Computed values

Task: estimate the rVV10 result for substitutional Bi on the Ta site in 2H-tantalum disulphide (doped with 5.56% bismuth) (remark: doubtful: the cells may differ in a second way, such as a distortion that only some of them made, so their differences needn't come from the stated change).
Answer: density of states within about 0.4 eV of the Fermi level 0.573 states/eV per atom

Task: estimate the r2SCAN result for substitutional O on the N site (site 1 of 2) in Y5TiN6 (C2/m) (1 of 18 replaced).
Answer: lattice constant a 5.873 Å, lattice constant b 10.11 Å, lattice constant c 5.860 Å, mean distance from the doped site to its 6 nearest neighbours 2.442 Å and change in volume per atom 0.064 %

Q: What does r2SCAN give for substitutional Zn on the Mg site (next to 4 Hf and 8 In) in Mg3HfIn4 (C2/m) (1 of 12 replaced)?
A: The density of states within about 0.4 eV of the Fermi level is 0.427 states/eV per atom.

Q: What does HSE06 give for Hf4C2AsTe (P-6m2)?
A: The density of states within about 0.2 eV of the Fermi level is 0.238 states/eV per atom.